formula & symmetry & case & functional & remark & enthalpy of formation [eV atom⁻¹] & measured \\
\hline
LaScSi$_2$O$_7$ & #5 & - & PBE & doubtful: it includes the strain energy of another functional's geometry & -3.11 & - \\
SrO & P63/mmc & started as P63/mmc & MS2 & doubtful: it includes the strain energy of another functional's geometry & -2.68 & SrO (Fm-3m): formation enthalpy -592 kJ/mol, or -3.07 eV/atom (298 K) \\
CdMgS2 & P-6m2 & - & rVV10 & - & -0.89 & - \\
BiScO3 & P4mm & - & PW91 & doubtful: it includes the strain energy of another functional's geometry & -2.43 & - \\
ordered Si$_{0.5}$Ge$_{0.5}$O$_2$ & #216 & - & PBEsol & - & -2.22 & - \\
YMgBiSb & P4/nmm & - & PET-OMat-S (machine-learned potential) & - & -0.54 & - \\
Hf$_2$CAs & #166 & - & r2SCAN & doubtful: it includes the strain energy of another functional's geometry & -1.09 & - \\
AgSn4 & P-6m2 & - & r2SCAN & doubtful: it includes the strain energy of another functional's geometry & 0.22 & - \\
PbMnO$_3$ & #161 & - & PBE & not the ground state & -1.54 & - \\
orthorhombic SnSe & #62 & - & LDA & - & -0.48 & formation enthalpy -21.7 kcal/mol (298 K, hot-zone calorimetry) \\
TiO$_2$ & #137 & - & r2SCAN & - & -3.21 & TiO2 (phase not stated): formation enthalpy -944.7 kJ/mol (298 K) \\
Ni$_3$W$_2$Si & #194 & - & PBE & - & -0.29 & - \\
InLi7O4 & Pmmm & - & SevenNet-l3i5 (machine-learned potential) & - & -1.43 & - \\
Pb2Sb2Te5 & Cm & - & PBEsol & - & -0.17 & - \\
GaAlPN & Pmm2 & - & PET-OMat-S (machine-learned potential) & - & -0.51 & - \\
MoZrSi$_4$ & #67 & - & LAK & doubtful: it includes the strain energy of another functional's geometry & -0.24 & - \\
Ga4Ge & R-3m & - & vdW-DF2 & - & 0.12 & - \\
NiReSb & #216 & - & MACE-MPA-0 (machine-learned potential) & - & 0.62 & - \\
Ti$_2$CrMnO$_6$ & #146 & - & PBE & not the ground state; doubtful: it includes the strain energy of another functional's geometry & -2.56 & - \\
Na2ClI & R-3m & - & LDA & - & -1.73 & - \\
NiCo$_3$Hf$_3$ & #148 & - & PBE & - & -0.39 & - \\
Mn$_3$Se$_2$Te & #156 & - & PBE & doubtful: it includes the strain energy of another functional's geometry & -0.07 & - \\
ZnSiP$_2$ & #40 & - & r2SCAN & - & -0.33 & ZnSiP2 (I-42d): formation enthalpy -123.9 kJ/mol \\
Hf2GeO6 & Immm & - & r2SCAN & doubtful: it includes the strain energy of another functional's geometry & -2.86 & - \\